First-principles data

Compound	Space group	System	Theory	Specific surface energy [J/m^2]
Sr3PdCu(0 1 0)	P21/m	thickness t = 8.3 Å	PBEsol	0.7
CoB	I41/amd	(110) surface, 5.2 Å film	r2SCAN+rVV10	2.7